First-principles data

A 2D form of Sn2Pb2I7Br was studied in HSEsol (remark: doubtful), where its ionisation energy equals 6.74 eV.